formula  case  theory  remark  standard deviation over atoms of the initial-state In 1s shift [eV]  lowest initial-state In 1s binding-energy shift (relative to their mean) [eV]  highest initial-state In 1s binding-energy shift (relative to their mean) [eV]
In₂O₃ in the amorphous state  72 In atoms, melt-quench model no. 2, without defects  DFT (r2SCAN)  not checked against measurements; a learned potential made the glass  0.24  -0.58  0.56